crystal, symmetry, theory, result
MnFePd3Ni3, C2/m, PBEsol+DMFT, calculated band gap 0.00 eV
ScBiO4, Cmmm, DSH, calculated minimum direct band gap 2.835 eV